DFT results

PtNiSi2 (Pmn2_1), (100)-oriented surface, film thickness 5.2 Å; r2SCAN+rVV10; WF: 4.8 eV
In2AlP3 (P3m1), neutral indium vacancy (site 1 of 2), 24 atoms per supercell, pure elements as reference; DFT (r2SCAN) (remark: doubtful: it includes the strain energy of another functional's geometry); defect formation enthalpy ΔHf: 4.9 eV
W4GaS8 (F-43m), (001) surface, 4.9 Å film; PW91 (remark: doubtful: it includes the strain energy of another functional's geometry); surface formation energy: 0.4 J m-2
Ga2AlP3, (010) film, approximately 12 Å thick, {110} in cubic notation, with nitrogen replacing the outermost phosphorus; DFT (PBE) (remark: doubtful: the gap is so narrow that the bands may be crossed or inverted); computed energy gap: 0.0 eV
SiGe (Ama2), (010) surface, 5.5 Å film, hydrogen-capped; DFT (PBEsol); electron affinity χ: 3.4 eV
hexagonal germanium oxide, neutral interstitial oxygen, supercell size: 27 atoms; DFT (PBEsol); maximum change in position of a host atom: 0.528 Å
Te3MoO12 (P4/mmm); MACE-MPA-0 (machine-learned potential); volume: 14 Å³/atom
LaPdCu4 (R3m), neutral palladium vacancy, supercell size: 24 atoms; DFT (PBEsol); mean outward relaxation of the nearest neighbours around the defect: -0.005 Å; maximum change in position of a host atom: 0.211 Å
Ge2SiN4 (P2_1/m), (010)-oriented surface, film thickness 6.1 Å; SevenNet-l3i5 (machine-learned potential); surface formation energy: 2.1 J m-2
NbW2S6 (Cm), sheet, layer number N = 1; DFT-LDA; density of states N(E) averaged over approximately EF ± 0.2 eV: 0.356 states/eV per atom
InGaAsP (P3m1), (11-20) surface, 6.2 Å film; r2SCAN+D4; electron affinity χ: 4.3 eV
W2MoS4Se2 (Cm), sheet, number of layers: 2; HSE06@PBE (remark: doubtful); E_vac − E_VBM: 5.4 eV
CdSiN2 (R3m), neutral cadmium vacancy, supercell size: 28 atoms; DFT (PBE); total magnetization of the cell: 2.072 μB; highest spin magnetic moment among all atomic sites: 0.332 μB
ZnSiPAs (R3m), Bi substituting for Zn, 1 in 7; PET-OMat-S (machine-learned potential) (remark: doubtful: it includes the strain energy of another functional's geometry); substitutional energy: 2.0 eV
Mg3CdZn2O6 (P3m1); hybrid DFT (HSE06); computed widest DOS gap near the Fermi level EF: 2.628 eV; computed energy separation between the highest filled and lowest empty states: 2.628 eV
ordered Sn0.5Ge0.5O2 (Cmmm), (010)-oriented surface, film thickness 6.6 Å; DFT (PBEsol); computed energy gap: 1.3 eV